DFT results

compound & system & theory & remark & shortest O–Hf bond length [Å] & longest O–Hf bond [Å] & length of the hydrogen bond accepted from nitrogen, measured between H and the acceptor [Å] \\
\hline
hydroxylated (001) surface of monoclinic HfO$_{2}$ with 7.6 bridging OH groups per nm² & surface O atom (bonded to 2 Hf; accepting an H bond from N; 0.8 Å below the adsorbate-free surface's top heavy atom) beside reacted Hf(NMe2)4 (turned into C8H25HfN4 (with H from the slab, on Hf and O)), areal coverage of 0.95 per square nanometer & r2SCAN+rVV10 & other products may be lower & 1.98 & 2.02 & 1.67 \\